| Compound | Space group | Theory | Remark | Result |
|---|---|---|---|---|
| In1 Se2 Y1 | R-3m, No. 166 | r²SCAN with independent particles and rev-vdW-DF2's gap, where absorption reaches 1 per μm | by direct transitions alone, 0.95 eV above the indirect gap | photon energy at which the absorption coefficient reaches 1 μm⁻¹ 1.62 eV |
| Ba1 In2 O8 W2 | R-3m, No. 166 | r²SCAN, averaged at 300 K | - | ⟨m_h*⟩ 0.70 m_e |
| Al1 Na1 Si1 Te4 | I222, No. 23 | r²SCAN, of the electrons alone, at long wavelengths | - | birefringence 0.459; index of refraction 2.563 |
| Mg1 Se4 Si1 Tl2 | P4/nbm, No. 125 | r²SCAN+rVV10 | - | E_f -0.74 eV/atom |
| K2Al2As2O7 | P-3m1 | r²SCAN+rVV10 | - | E_f -2.36 eV/atom |
| H4 Li1 Pd4 | I4/m, No. 87 | r2SCAN meta-GGA | - | intraband plasma energy at the r2SCAN level 4.56 eV; electrical resistivity of a square nanowire 8 nm wide at 300 K (r2SCAN) 28.9 μΩ·cm; phonon contribution to the resistivity at 77 K (Ziman formula, r2SCAN meta-GGA) 2.98 μΩ·cm; phonon-limited (1/ρ)(dρ/dT) at T = 300 K from r2SCAN 0.519 % per K; Drude momentum relaxation time at T = 300 K calculated with r²SCAN 8.4 fs; ratio of the largest to the smallest principal resistivity 1.96 |
| Al1 Pd1 Y2 | Fm-3m, No. 225 | DFT (PBEsol) | - | magnetic moment 0.00 Bohr magnetons per atom |
| TlGeIBr2 | Cm | optB86b-vdW | - | atomic volume 35.9 Å^3/atom |